First-principles data

BaCuSnSb [Cmcm, no. 63], (001) surface, slab thickness = 12.0 Å; HISS; density of states within about 0.2 eV of the Fermi energy 0.341 states/eV per atom
Ta₂WO₆ [P4₂/mnm, no. 136], (001) surface, slab thickness = 4.2 Å; PBEsol; density of states within about 0.2 eV of the Fermi energy 0.683 states/eV per atom